optB88-vdW//rev-vdW-DF2 predicts that the dissociation of adsorbed BF2 into adsorbed BF and F on Ir(100) (remark: not checked against measurements) has a surface reaction energy ΔE, each adsorbate in its own cell of 0.31 eV.

rev-vdW-DF2 predicts that CCCHC(O)CO* dissociation into CCCHCO* and CO* on Rh(100) (remark: not checked against measurements) has a surface reaction energy ΔE, each adsorbate in its own cell of -0.98 eV.